DFT results

At the r²SCAN level, Cu3PtCa4 [Pmm2] shows an elastic modulus c44 of 27.5 GPa, an elastic modulus c55 of 27.0 GPa and an elastic modulus c66 of 26.3 GPa. At the r²SCAN level, Na5P3O10 [C2/c] shows an elastic modulus c44 of 22.7 GPa, an elastic modulus c55 of 22.0 GPa, an elastic modulus c66 of 25.7 GPa, an elastic modulus c15 of -8.9 GPa, an elastic modulus c25 of 0.1 GPa and an elastic modulus c35 of 8.2 GPa. According to r²SCAN+rVV10, C8H8Cl2N4Zn [Ccce] has an elastic modulus c11 of 45.7 GPa, an elastic modulus c12 of 9.9 GPa, an elastic modulus c13 of 30.9 GPa, an elastic modulus c22 of 20.6 GPa, an elastic modulus c23 of 11.1 GPa and an elastic modulus c33 of 47.4 GPa. According to r²SCAN+rVV10, C6H5BrN2O [P21/c] has an elastic modulus c44 of 3.5 GPa, an elastic modulus c55 of 9.1 GPa, an elastic modulus c66 of 1.2 GPa, an elastic modulus c15 of -8.3 GPa, an elastic modulus c25 of -0.2 GPa and an elastic modulus c35 of -4.8 GPa.